Simulation summary

According to DFT (r2SCAN), a Ga atom (bonded to 4 O; 3.79 Å from the defect) at an O vacancy (charge 0; the missing O was bonded to 1 In and 2 Zn; nearest metals Zn at 1.9 Å, In at 1.9 Å, Zn at 2.3 Å, Ga at 2.8 Å and Ga at 3.0 Å) in amorphous InGaZnO4 (a-InGaZnO4) (remark: not checked against measurements; a learned potential made the glass; with the core hole its sign may differ) has an initial-state Ga 1s binding energy relative to the average for gallium in the defect-free film of 0.42 eV and an initial-state chemical shift of the Ga 1s XPS binding energy from the same atom's defect-free value of 0.04 eV.